DFT-r2SCAN predicts that the (211) surface of Fe7Pt [Im-3m] (ending in half a plane of Fe over Fe3Pt) has a WF of 4.37 eV.

DFT-r2SCAN predicts that a (10-10) slab of Ir1 Sn4 [P3121] (top layer half a layer of Sn, then Sn) has a WF of 4.29 eV.

DFT-r2SCAN predicts that a (103) slab of As1 Cu1 In2 S2 [I-4m2] (top layer half a layer of In, then Cu, In and S) has a WF of 3.78 eV.

DFT-r2SCAN gives the (110) surface of Ca2Ir2Si [C2/c] (ending in Ca over Ir) a WF of 2.75 eV.

r2SCAN+rVV10 predicts that a (11-20) slab of As1 Ca1 [P-62m] (top layer 2 Ca, then Ca and 6 As) has a WF of 2.15 eV.

DFT-r2SCAN predicts that the (010) surface of Fe3Co [Cmcm] (ending in Fe3Co over Fe3Co) has a WF of 4.87 eV.

DFT-r2SCAN predicts that a (100) slab of Hf1 Si2 Zr2 [P4/mbm] (top layer Si, then Zr) has a WF of 3.97 eV.

DFT-r2SCAN predicts that a (10-11) slab of B1 Ni4 Pr1 [P6/mmm] (top layer Ni, then Ni and 2 Ni) has a WF of 4.49 eV.

DFT-r2SCAN gives a (211) slab of La4 Rh3 [I-43d] (top layer La, then La and Rh) a WF of 2.30 eV.

DFT-r2SCAN predicts that a (100) slab of gamma-brass Au5Zn8 (top layer Au2Zn4, then Au2Zn4) has a WF of 4.40 eV.

DFT-r2SCAN predicts that the (111) surface of half-Heusler TbNiSb [F-43m] (ending in Tb over Ni) has a WF of 3.00 eV.

DFT-r2SCAN gives a (100) slab of Al1 Pt4 Si3 [Pm] (top layer Si, then 2 Pt, Si and Al) a WF of 5.11 eV.